formula; symmetry; system; theory; longest Zr–X distance (X = first-shell neighbor) [angstrom]; (010) out-of-plane strain [%]
ZrTaMo2S8; Pmm2, orthorhombic; +2% equibiaxial strain in (010); r²SCAN+rVV10; 2.612; -0.849